formula  symmetry  system  functional  remark  result
α-cristobalite SiO2(101) with 4.9 single silanols per nm²  -  loss peak (mostly the O-H stretch of hydrogen-bonded OH2 bonded to Mg) in the infrared difference spectrum (after less before, reacting groups only, field normal to the surface, 20 cm-1 line width) of the step Mg-O-H* + HfCl4 → Mg-O-HfCl3* + HCl (earlier: MgCp2 binds at O-H and loses Cp as CpH, then H2O replaces the grafted group's Cp with OH, releasing CpH), 1.6 nm² cell  r²SCAN+rVV10  not checked against measurements; other bonds also changed, which the equation doesn't show; the product may have lower forms  lost infrared intensity, normalised to one cell and quoted for a single line of matching height 200 km/mol
C  Fd-3m  Al on C's site next to Al on C's site, charge +1, spin 1/2, about Cs symmetry, nucleus: C with 3 C at 1.50 to 1.51 Å and 1 Al at 1.94 Å, with the most spin  HSE06  -  carbon-13 contact hyperfine coupling 69.6 MHz; dipolar part of the ¹³C hyperfine interaction, (A∥ − A_iso)/2 41.2 MHz; Voronoi atomic spin population ρ 0.346 electrons; s-orbital spin population in the atom's PAW sphere 0.017 electrons; integrated p spin density inside the atomic PAW sphere 0.222 electrons
graphene (free-standing) with a six-atom, single-ring hole whose 6 rim atoms each bear one F, plus one O atom  -  -  r²SCAN+rVV10  not checked against measurements; roughly relaxed, and needn't be a minimum or a saddle  total energy referenced to the isolated atom, held at the widest channel's constriction 1.66 eV
gas-phase loss of pyridine from MoCl5(py)  -  py: pyridine  ωB97M-V//ωB97X-D3(BJ)  not checked against measurements  ΔE_diss(0 K) 1.11 eV
the second transition state in the aqueous cleavage of the Si-N bond of SiF3-N(SiH3)2 (a cluster model of silicon nitride) by HF2⁻  -  6 further explicit waters, etchant at 1 mol/L, associative path; at this point: Si-F forms and H transfer  ωB97M-V/SMD//B3LYP-D4  -  WBI of the Si–N bond to the leaving group 0.68; IAO charge on the central Si atom 1.96 e; IAO-derived partial atomic charge on the N being displaced -1.35 e; Si-F Wiberg bond order (forming bond) 0.12
La,Ti-codoped polar orthorhombic (Pca2_1) Hf0.5Zr0.5O2 with La on 12.5% and Ti on 6.25% of the cation sites and compensating vacancies on 3.12% of the O sites  -  fully relaxed, one Hf13Zr13La4Ti2O62 special quasirandom structure (SQS), single-domain, x_1 along the long axis and x_3 along P, with P referenced to fluorite  r²SCAN  not checked against measurements; functionals disagree widely  piezoelectric charge coefficient (d33) -0.3 pm/V; d33,f with in-plane substrate clamping, along c -0.90 pm/V
Si(001)/Si4O5N2 interface  -  Si dangling bond (backed by three Si, a centre of the Pb family) with As in place of the Si near the interface, 0.9 Å from interface 1 on the Si side  HSE06  one site in one model; not checked against measurements  passivation reaction energy (negative if exothermic) exchanging atoms with grey As and Si (Fermi level at mid-gap of Si) -1.20 eV
elementary step SiH2F* → SiH2* + F* on the Si-terminated (210) surface of HfSi (cell with b < c < a)  -  -  rev-vdW-DF2  not checked against measurements  energy change of the surface reaction, each species adsorbed on its own -0.40 eV
the aqueous cleavage of the Si-N bond of SiF2-NH in the ring SiF2NH(SiH2NH) (a cluster model of silicon nitride) by HF with H3O⁺  -  3 further explicit waters, etchant at 1 mol/L, its parts already together, associative path  LC-ωPBE-D3(BJ)/SMD//B3LYP-D4  this method missed its lab check; rough, as its top isn't a saddle; ωB97M-V's Si-N barriers are far below those from measured etch rates  largest free energy barrier at 25 °C measured from the reactants or any preceding minimum 30.1 kJ mol⁻¹; log10 of the per-bond transition state theory rate in s⁻¹ at 25 °C with 1 M preformed etchant complex 7.5
α-Al2O3  -  Ru_Al, charge 0, spin 1/2, about C3 symmetry, nucleus: Ru with 6 O at 2.00 to 2.03 Å, part of the defect and with the most spin  PBEsol on HSE06 geometries  -  Voronoi atomic spin population ρ 0.772 electrons
the aqueous cleavage of the Si-N bond of SiF2-NH in the ring SiF2NH(SiH2NH) (a cluster model of silicon nitride) by acid hydrolysis with H3O⁺  -  3 further explicit waters, etchant at 1 mol/L, direct path with no adduct  ωB97M-V/SMD//B3LYP-D4  this method missed its lab check  ΔG(separated reactants → reactant complex) at 25 °C 36.4 kJ mol⁻¹; G_rel of the product complex (25 °C, reference: infinitely separated reactants) -108.5 kJ mol⁻¹
Al(CH3)3 adsorbed on Al-terminated γ-TiAl(110) precovered with 6.6 I per nm²  -  1.37 nm² cell  r²SCAN+rVV10//rev-vdW-DF2  the same calculation in rev-vdW-DF2 missed its lab check on clean surfaces; the surface itself rearranges; an adsorbed state may be short-lived; may include a further rebuilding of the surface; the slab's lower magnetic state isn't used; it binds differently on the clean surface  weakening of adsorption relative to the clean surface (positive if weaker) 0.64 eV
amorphous Si3N4 with 4.3 NH2 and 4.3 NH per nm²  -  etch step (*N)SiF3 + HF(g) → *NH + SiF4(g) (HF breaking the last Si-N back bond; once the site has reacted with 2 HF), at the Si that starts bonded to F at 1.57, F at 1.58, F at 1.59 and N at 1.68 Å, whose 1.68 Å bond breaks, 1.16 nm² cell  RPBE//r²SCAN+rVV10  not checked against measurements; one patch of a glass that a learned potential made; one site of one small amorphous model; the reference surface relaxed to a lower form; the surface is metastable, as it has a lower form  initial-state adsorption energy E_ad (negative for binding) -0.46 eV
monoclinic HfO2  P21/c  (Ba_Hf + Ba_Hf) complex, charge -1, spin 1/2, about C1 symmetry, nucleus: Ba with 9 O at 2.35 to 3.32 Å, part of the defect, 2.57 Å from the atom with the most spin  r²SCAN on HSE06 geometries  this charge is never the stable one; the isotropic part lacks core polarization  isotropic ¹³⁷Ba hyperfine coupling a -9.12 MHz; anisotropic ¹³⁷Ba hyperfine parameter b (A∥ = a + 2b) 0.24 MHz
reaction Ni(cyclo[C(CHCH3)CHCHCHCH])(EtCp)* → Ni(EtCp)* + cyclo[C(CHCH3)CHCHCHCH]* on Ni-terminated δ-Ni2Si(100) (axes b < a < c)  -  -  harmonic transition-state theory on RPBE//rev-vdW-DF2  an adsorbate's ring lies on the surface, and has nearly left its metal; the saddle has no imaginary mode on a rigid slab; the barrier may be too low, as DFT didn't follow the whole path  log10 of the forward rate coefficient in s⁻¹ at 200 °C 5.6; log10 of the forward rate coefficient in s⁻¹ at 300 °C 6.8; log10 of the forward rate coefficient in s⁻¹ at 400 °C 7.7
4H-SiC  P63mc  Mg on Si's site next to a vacancy of C, 4H polytype, charge -1, Cs symmetry, local vibrational mode: the highest of 3, mostly of atoms other than the defect's Mg, in a phonon gap  r²SCAN  -  fraction of the mode's kinetic energy on a C atom 2.09 Å from the defect's Mg atom (larger fraction of 2 such atoms) 0.23; mode KE fraction on one C at 2.09 Å from defect Mg (lower of 2 values) 0.15; normalised kinetic energy distribution (KED) weight of the C atom contributing more to the mode out of 2 nearby 0.08; squared amplitude of the normalized mass-weighted eigenvector on a nearby C atom (smaller value of 2 such atoms) 0.07; kinetic energy distribution (KED) fraction for the Mg atom in the defect 0.04